In5GaAs6 (P-4m2), at 1.5 GPa | r²SCAN (remark: doubtful: the pseudopotential, basis or grid may have caused an error; without LO-TO splitting) | top optical phonon: 251 cm⁻¹